Simulation summary

Formula  System  Theory  Remark  Result
amorphous Si3N4 surface with 4.3 NH2 nm⁻² and 4.3 NH nm⁻²  Mo(CO)6 adsorbed on a full inhibitor layer of butanoic acid (bound by nPrCOOH + NH2* → C4H7O2* + NH3; 4.3 per nm²), less one molecule per cell,, slab cell with a surface area of 1.16 nm²  r²SCAN+rVV10  one patch of a glass that a learned potential made; the slab has a lower form  shortest distance from the molecule's O to the surface's H 2.48 angstrom; Mo height of the precursor above the pristine layer's top heavy atom 1.0 angstrom; sum of the Bader net atomic charges over the adsorbed molecule -0.03 e
methylated amorphous SiO2 with 2.8 Si-CH3/nm² and 1.4 OH/nm² (model of SiOCH)  MoO2Br2 adsorbed, slab cell with a surface area of 1.45 nm²  r²SCAN+rVV10  one patch of a glass that a learned potential made; the slab may have a lower form  shortest distance from the molecule's O to the surface's H 1.88 angstrom; sum of the Bader net atomic charges over the adsorbed molecule 0.03 e